| compound | system | method | remark | reaction energy to the adsorbed products, relative to the separated reactants [eV] |
|---|---|---|---|---|
| clean Ru(0001) | reaction HfCp(NMe2)3 → Hf(C5H5)(NMe2)2* + NMe2* (HfCp(NMe2)3 = (cyclopentadienyl)tris(dimethylamido)hafnium) at a full inhibitor layer of C6H6 (bound by C6H6 → C6H6*; 2.5 per nm²), slab cell with a surface area of 1.57 nm² | rev-vdW-DF2//r2SCAN+rVV10 | not checked against measurements; the inhibitors move aside, over an unknown barrier | 1.74 |